Computed values

| formula | symmetry | system | method | result |
|---|---|---|---|---|
| TaNb4Ge3 | C2/c | neutral Ta-on-Nb antisite, 32-atom cell, from the pure elements | r²SCAN | E_f 0.3 eV |
| CaTi2O4 | Cmcm | Cd substituting for Ti, 1 in 12 | TASK | electronic density of states near the Fermi level (within about 0.4 eV) 0.357 states/eV per atom |
| Al2N6Ti5V3 | P3m1 | - | PET-OMat-S (machine-learned potential) | formation enthalpy -1.3 eV atom⁻¹ |
| AgAl3Mn2(1 0 1) slab | P4/mmm | slab thickness = 10.7 Å | HSE | magnetic moment 1.2 Bohr magnetons per atom |
| AuBiNi | F-43m | neutral Bi-site vacancy (V_{Bi}), 24-atom cell, chemical potentials of the pure elements | PET-MAD-S 1.6 (machine-learned potential) | E_f 2.7 eV |
| CHf2Ru6 | Fm-3m | - | AM05 | electronic density of states near the Fermi level (within about 0.4 eV) 1.054 states/eV per atom |
| Cd2PbRb4Sn | Amm2 | - | MACE-MPA-0 (machine-learned potential) | V/N 44 Å3/atom |
| Bi2GaTi3Zr3 | P-62m | - | TM | R(589 nm) 45.19 %; refractive index at 589 nm 2.931; imaginary refractive index (589 nm) 2.437; refractive index at 193 nm 1.471; imaginary refractive index (193 nm) 2.868 |
| La8NP3Te4 | R-3m | neutral La-site vacancy (V_{La}) (next to 3 P and 3 Te), 32-site supercell | vdW-DF2 | electronic density of states near the Fermi level (within about 0.4 eV) 0.396 states/eV per atom |
| K4RuN6O12 | R-3 | neutral K vacancy (site 1 of 2), 46-atom cell | MVS | computed widest gap in the density of states around EF 2.619 eV; computed occupied-unoccupied gap 0.000 eV |
| Ta3W | P4/mmm | Hf substituting for W, 1 in 8 | r2SCAN+SOC | substitutional energy 0.5 eV |
| ErPt(0 1 0) slab | Pnma | slab thickness = 4.4 Å | GGA-PBEsol | WF 3.4 eV |